Simulation summary

| Compound | Space group | Case | Method | Remark | Result |
|---|---|---|---|---|---|
| CoFeNi(100) | I4mm | film 6.1 angstroms in thickness | GGA-PBEsol | - | mean nearest-neighbor separation 2.372 angstrom; distance between the top and bottom atomic planes of the slab 4.752 angstrom; smallest interatomic separation 2.321 angstrom |
| aluminium nitride | - | two-dimensional (2D) nanosheet | PBE+D3 | - | ionization potential 5.4 eV |
| Ag<sub>3</sub>Au(0001) | P6<sub>3</sub>/mmc | film 7.2 angstroms in thickness | PET-OMat-S (machine-learned potential) | - | surface energy γ 0.7 J/m2 |
| CoCrFeO<sub>6</sub>Sc | R3 | - | GGA-PBEsol | - | enthalpy of formation -1.9 eV per atom |
| scheelite-type AgIO<sub>4</sub>(001) | - | film 8.8 angstroms in thickness | GGA-PBEsol | - | surface energy γ 0.2 J/m2 |
| Al<sub>2</sub>Ga<sub>5</sub>InP<sub>6</sub>Sb<sub>2</sub> | Fmm2 | - | GGA-PBEsol | - | directionally averaged hole effective mass (harmonic mean) 0.182 mₑ; mixing energy relative to Ga<sub>3</sub>AlP<sub>3</sub>Sb and In<sub>3</sub>AlP<sub>3</sub>Sb in the Pmm2 structure 1.591 meV atom⁻¹ |
| 1T-PtSSe | - | two-dimensional (2D) nanosheet, 3L | GGA-PBE | doubtful | work function 5.6 eV |
| N<sub>4</sub>Si<sub>2</sub>Zr | Pm | - | GGA-PBE | - | maximum zone-centre vibrational frequency of the computational cell 993.6 cm^-1 |
| chalcopyrite BeSiAs2 | I-42d | (110) surface, 11.3 Å film | HSE06@PBE | - | calculated E<sub>g</sub>^dir 1.738 eV |
| SSeZn<sub>2</sub> | P6<sub>3</sub>mc | - | SevenNet-0 (machine-learned potential) | - | volume 22 Å³ per atom |
| Hf2ZrC3 | Immm | (010) surface, 6.9 Å film | GGA-PBEsol | - | mean nearest-neighbor separation 2.267 angstrom; distance between the top and bottom atomic planes of the slab 4.617 angstrom; smallest interatomic separation 2.223 angstrom |
| GeNiSi(110) | F-43m | film 7.8 angstroms in thickness | GGA-PBEsol | - | work function 4.7 eV |